DFT results

According to r²SCAN, α-BiNbO₄ has an ε∞ (r2SCAN) of 5.65.
According to r²SCAN, orthorhombic GdMnAl₄ [Cmcm, no. 63] has a formation energy of -0.33 eV/atom.